{"compound": "aqueous-phase silicon–nitrogen bond hydrolysis assisted by H₂SO₄ in silicon nitride modeled as the Si(OH)₃-N(SiH₃)₂ cluster", "system": "3 additional explicit water molecules, 1 M preassociated etchant, associative pathway", "method": "PBE0-D3(BJ)/SMD//B3LYP-D4", "remark": "this method missed its lab check", "G_rel of the product complex (25 °C, reference: infinitely separated reactants) [kJ/mol]": -5.5}
{"compound": "amorphous InGaZnO₄ (a-InGaZnO₄)", "system": "Ga atom (with a share of the trapped electrons; neighbours O at 1.89, 1.89 and 2.02 Å; nearest metal Zn at 2.38 Å; 1.96 Å from the defect) at an O vacancy (charge 0; the missing O was bonded to 1 In, 1 Ga and 2 Zn; nearest metals Zn at 1.5 Å, Ga at 2.0 Å, Zn at 2.3 Å, In at 2.9 Å and Ga at 3.3 Å)", "method": "r²SCAN", "remark": "not checked against measurements; a learned potential made the glass; with the core hole its sign may differ", "initial-state Ga 1s core-level binding energy shift relative to the Ga average in the defect-free film [eV]": -0.18, "initial-state Ga 1s core-level binding energy shift relative to the same atom in the defect-free structure [eV]": -0.07}
{"compound": "La-substituted wurtzite GaN (8.33% cation-site substitution)", "system": "(0001) film, +1% biaxial strain, Ga₄₄La₄N₄₈ SQS cell, homogeneous polarization switching via the h-BN-like structure", "method": "r2SCAN+rVV10", "remark": "this method missed its lab check; real films switch at far lower fields", "ideal coercive field from the steepest point of the switching energy profile, forward [MV/cm]": 38.8, "intrinsic coercive field for backward switching, from the steepest slope of the energy path [MV/cm]": 38.2}
{"compound": "isolated Mo adatom on F-terminated Si(100)-(2×1) (one F per dimer atom)", "system": "allowing chemical reaction with the surface", "method": "PBEsol", "remark": "the same calculation in r2SCAN+rVV10 missed its lab check; an atom lies within the surface; it reacts with the surface, and a lower structure may well be missing", "E_bind vs. free atom (> 0 if bound) [eV]": 4.39}
{"compound": "isolated Rh adatom on Cu(100)", "method": "r2SCAN+rVV10", "shortest distance to an Cu atom at the most stable adsorption site [Å]": 2.40, "adatom height at the lowest-energy site, relative to the outermost atom of the clean surface [Å]": 1.56, "Bader charge at the most stable site [e]": -0.30, "absolute value of the Hirshfeld-projected spin moment on the adatom, most stable site [μ_B]": 0.00}
{"compound": "N replacing one S atom in isolated 1L puckered GeS", "method": "HSE06", "remark": "such sites, shapes and spins missed their lab check", "total spin moment, charge state +1 [μ_B]": 0.0, "nearest-neighbour N–Ge distance in charge state +1 [Å]": 1.74, "net Bader charge of N in the +1 charge state [e]": -1.50, "total spin moment, charge state 0 [μ_B]": 1, "nearest-neighbour N–Ge distance in charge state 0 [Å]": 1.83, "net Bader charge of N in the 0 charge state [e]": -1.53}
{"compound": "K2Au3", "space_group": "Immm", "system": "r2SCAN structure, axes a < b < c", "method": "LAK + Boltzmann transport with a constant relaxation time", "remark": "the same calculation in r2SCAN missed its lab check on Hall coefficients for a constant mean free path; a component's sign depends on the scattering that is assumed; so anisotropic that a polycrystal's value can lie far from the mean", "ordinary RH at 295 K (H ∥ a, low-field limit, negative if electron-like) [×10⁻¹⁰ m³/C]": -3.67, "initial slope dρ_H/dB of the ordinary Hall resistivity for B ∥ b at 295 K (negative if electron-like) [×10⁻¹⁰ m³/C]": -4.41, "ordinary Hall coefficient R0 in the low-field limit (T = 295 K, H ∥ c, negative for electrons) [×10⁻¹⁰ m³/C]": -0.188, "orientationally averaged weak-field ordinary Hall coefficient at 295 K [×10⁻¹⁰ m³/C]": -2.76}
{"compound": "gas-phase dissociative electron attachment e⁻ + SiF3(OSiMe3) → SiF3 + OSiMe3⁻", "method": "B2GP-PLYP-D3(BJ)//ωB97X-D3(BJ)", "remark": "not checked against measurements", "minimum energy thermochemically required for the reaction at 0 K [eV]": 3.35}